DFT results

## HfO2 (Pca21), N on O's site next to Sc on Hf's site, charge +3, spin 1/2, on the O site with 3 Hf at a mean 2.10 Å, about C1 symmetry, nucleus: Hf with 6 O at 2.04 to 2.23 Å and 1 N at 2.30 Å, 2.3 Å from the atom with the most spin
HSE06 hybrid DFT results
remark: the electron may be partly the host's own; the isotropic part lacks core polarization
isotropic component of the ¹⁷⁷Hf hyperfine tensor: -8.30 MHz
¹⁷⁷Hf dipolar HFC A_dip (A∥ = A_iso + 2A_dip): 0.85 MHz

## HfZrO4 (Pc), W on Hf's site next to interstitial H, polar orthorhombic phase, Hf and Zr in alternate (001) planes, charge +1, spin 1, about C1 symmetry, nucleus: Hf with 7 O at 2.04 to 2.26 Å, 3.48 Å from the atom with the most spin
DD-PBE0 on HSE06 geometries results
remark: hardly checked against measurements for such a metal; the isotropic part lacks core polarization
isotropic component of the ¹⁷⁷Hf hyperfine tensor: 6.73 MHz
¹⁷⁷Hf dipolar HFC A_dip (A∥ = A_iso + 2A_dip): 0.35 MHz